Simulation summary

crystal; symmetry; functional; remark; result
Aurivillius-phase Bi2NbO5F; Pca21; r2SCAN; -; "strongest infrared line wavenumber 127 cm-1; IR intensity of the most intense mode 1998 km/mol; total infrared absorption intensity 13233 km/mol; highest LO frequency of the IR-active modes 900 cm-1"
SrTaO2N (strontium tantalum oxynitride); Cc; r2SCAN; signs depend on the cell's orientation; "second-harmonic generation coefficient d33 -14.1 pm/V; second-harmonic generation coefficient d31 -9.64 pm/V; second-harmonic generation coefficient d13 8.61 pm/V; second-harmonic generation coefficient d32 -5.51 pm/V; second-harmonic generation coefficient d11 5.24 pm/V; second-harmonic generation coefficient d12 2.81 pm/V"